a single Cu adatom on Ru(0001) with W in a quarter of its top layer by transition-state theory on r2SCAN+rVV10 (remark: not checked against measurements; the added element's arrangement is assumed; only a scale, as the barrier is under 3 kT) => single-path hopping rate in the most favorable direction at 400 °C 1.3e+11 s⁻¹
vitreous Si₂N₂O, reaction Si-N + HBr → Si-Br + H-N of one molecule with one Si-N bond, at one 1.87 Å Si–N bond selected for a low-energy product, attacked Si coordinated by 1 O and 3 N, leaving N by 3 Si at 89° and 153° to that bond by transition-state theory on r2SCAN+rVV10 (remark: not checked against measurements; a learned potential made the glass; no tunnelling or back reaction) => log₁₀ A (pre-exponential factor A in s⁻¹, with zero-point correction, 900 °C) 13.1
CaZn5 (P6/mmm), (10-11) top surface, current along [-12-10], single crystal with fully diffuse surfaces by r2SCAN + a Boltzmann size-effect model (remark: not checked against measurements; its bulk resistivity comes from a calculation that missed its lab check) => line resistivity at 295 K (5 nm CD, aspect ratio 1) 29.1 micro-ohm cm, line resistivity at 295 K (10 nm CD, aspect ratio 1) 22.3 micro-ohm cm, line resistivity at 295 K (20 nm CD, aspect ratio 1) 18.5 micro-ohm cm
amorphous HfO₂ with 6.7 OH per 100 Å² of surface, reaction O-H* + Hf(NMe2)4 → O-Hf(NMe2)3* + HNMe2 (Hf(NMe2)4 = tetrakis(dimethylamido)hafnium) at a full inhibitor layer of trimethoxy(propyl)silane (bound by Si(nPr)(OMe)3 + H* → SiC5H13O2* + CH4O; 2.5 per nm²), 1.19 nm² slab cell, gas phase at 10 Pa by transition-state theory on rev-vdW-DF2//r2SCAN+rVV10 (remark: not checked against measurements; an unconfirmed saddle; one patch of a glass that a learned potential made; with estimated vibrations) => Arrhenius activation energy Ea with the adsorbed state as initial state, T = 250 °C 2.76 eV, log10 of the rate constant from the adsorbed state in s⁻¹ at 250 °C -16.7, log10 of the reverse rate constant in s⁻¹ at 250 °C 5.1, log10 of the reaction probability per impingement at T = 250 °C -31.3
the second transition state in the aqueous oxidation of the Ge-Sn bond of Ge(OH)3-SnH3 (a cluster model of GeSn) by peracetic acid, 3 further explicit waters, etchant at 1 mol/L, multistep oxidation; at this point: Ge-O forms, O-O breaks and H transfer by B3LYP-D4/C-PCM => distance between the central Ge and the leaving Sn 3.385 angstrom, imag. freq. (abs. value) 403 1/cm, d(Ge–O) of the forming bond 2.409 angstrom, ∠(incoming group···central atom–leaving group) 38 degrees
amorphous Ga-Zn oxide (Ga:Zn = 1:2), Ga atom (neighbours O at 1.87, 1.88, 2.08 and 2.09 Å; nearest metal Zn at 2.85 Å; 1.94 Å from the defect) with the most spin in its sphere at an O vacancy (charge +1; the missing O was bonded to 1 Ga and 3 Zn; nearest metals Ga at 1.9 Å, Zn at 2.2 Å, Zn at 2.3 Å, Zn at 2.5 Å and Zn at 3.5 Å) by HSE06 on r2SCAN geometries (remark: not checked against measurements; a learned potential made the glass; it may ionize in a larger cell; this method's Ga and In couplings were 30 to 70% too small in two measured radicals; the isotropic part lacks core polarization; this form is never the stable one in HSE06) => ⁶⁹Ga Fermi-contact hyperfine constant 2682 MHz, smallest-magnitude principal value of the ⁶⁹Ga hyperfine tensor 2623 MHz, intermediate-magnitude principal value of the ⁶⁹Ga hyperfine tensor 2626 MHz, largest-magnitude principal component of the gallium-69 hyperfine interaction 2797 MHz
Langmuir–Hinshelwood step cyclo[C(CHCH₃)CHCHCHCHCH](a) + O(a) → cyclo[C(CHCH₂)CHCHCHCHCH](a) + OH(a) over Mo(110) by RPBE//rev-vdW-DF2 => barrier height from the separately adsorbed reactants 1.20 eV
Ru adatom on free-standing N-doped monovacancy graphene, with the 3 atoms around the C vacancy replaced by N by HSE06+rVV10 on r2SCAN+rVV10 geometries (remark: the same calculation in r2SCAN+rVV10 missed its lab check) => adsorption energy at the most stable site, relative to the isolated atom (positive = bound) 4.65 eV, ΔETS for atom permeation, referenced to the gas-phase atom -1.21 eV, energy relative to an adatom on the pristine sheet at its deepest site -3.29 eV, energy at the through-sheet saddle point with respect to an adatom on the defect-free sheet 0.14 eV
reaction TiH₂F₂(g) + e⁻ → TiH₂F(g) + F⁻(g) by PBE0-D3(BJ)//ωB97X-D3(BJ) (remark: not checked against measurements) => thermochemical threshold Eth(0 K) 2.75 eV
gas-phase dissociative electron attachment e⁻ + Sr(allyl)2 → Sr(allyl) + allyl⁻ by PBE0-D3(BJ)//ωB97X-D3(BJ) (remark: not checked against measurements) => thermochemical threshold Eth(0 K) 1.91 eV
gas-phase dissociation ZnCl(OMe) → ZnCl + OCH3 by B2GP-PLYP-D3(BJ)//ωB97X-D3(BJ) (remark: not checked against measurements) => bond dissociation energy (BDE) at 0 K 3.48 eV
gas-phase silyl group transfer between NbF₅ and SiH₂Cl₂ producing Nb(SiHCl₂)F₄ and HF by ωB97X-D3(BJ) => Nb–Si internuclear separation for the new bond in the first-listed product 2.59 angstrom, MBO of the newly formed Nb–Si bond in product 1 0.93, net atomic charge of Nb in the first product by Hirshfeld partitioning 0.94 e, r_H–F (new bond in product 2) 0.93 angstrom, Mayer's bond order for the new hydrogen-fluorine bond in the second-listed product 0.97